First-principles data

amorphous In-Ga mixed oxide with a molar In-to-Ga ratio of 1:5, Ga atom (bonded to 5 O; 3.79 Å from the defect) at interstitial H (charge -1; as a hydroxyl; nearest metals Ga at 2.6 Å, Ga at 2.6 Å, Ga at 2.8 Å, Ga at 2.8 Å and In at 3.0 Å)
functional: r2SCAN
remark: such values missed their lab check; a learned potential made the glass; the structure isn't a minimum in HSE06; metals trap two of the electrons, and in HSE06 such forms are almost never as stable as charge +1; includes a lasting rearrangement of the glass
NQCC C_Q for Ga-71: 26.5 MHz
η_Q: 0.68

a-In–Ga–Zn–O with cation ratio In:Ga:Zn = 1:2:1, Ga atom (bonded to 4 O; 3.24 Å from the defect) at an O vacancy holding two H (charge 0; as two H on metals; the missing O was bonded to 1 In, 1 Ga and 1 Zn; nearest metals Zn at 1.8 Å, Ga at 2.1 Å, In at 2.6 Å, Ga at 3.1 Å and Ga at 3.2 Å)
functional: LAK on r2SCAN geometries
remark: such values missed their lab check; a learned potential made the glass
NQCC C_Q for Ga-71: -8.6 MHz

a-In–Ga–Zn–O with cation ratio In:Ga:Zn = 3:2:1, Ga atom (bonded to 6 O; 3.91 Å from the defect) at an O vacancy (charge 0; the missing O was bonded to 1 In, 2 Ga and 1 Zn; nearest metals Ga at 1.8 Å, In at 1.8 Å, Zn at 2.5 Å, Ga at 2.5 Å and Ga at 3.5 Å)
functional: HSE06 on r2SCAN geometries
remark: such values missed their lab check; a learned potential made the glass
NQCC C_Q for Ga-71: 16.1 MHz

amorphous In-Ga-Zn oxide (In:Ga:Zn = 1:4:1), Ga atom (bonded to 4 O; to 5 O without the defect; 2.41 Å from the defect) at an O vacancy (charge 0; the missing O was bonded to 1 In and 3 Ga; nearest metals Ga at 1.5 Å, Ga at 2.0 Å, Ga at 2.4 Å, In at 2.5 Å and Ga at 3.2 Å)
functional: r2SCAN
remark: such values missed their lab check; a learned potential made the glass
NQCC C_Q for Ga-71: 18.4 MHz
η_Q: 0.67